* HoSmCl₃ [C2/m]: HSE06 (remark: 4f levels left out) calculated direct band gap 1.29 eV